With PBEsol, we obtain for GaSiIO₆ in P312 a formation energy per atom of -1.32 eV per atom.
With r2SCAN, we obtain for the Zr-Fe-Au compound ZrFe₄Au in F4̄3m (-1.5% (001) biaxial strain) an average volume per atom of 13.9 Å^3/atom.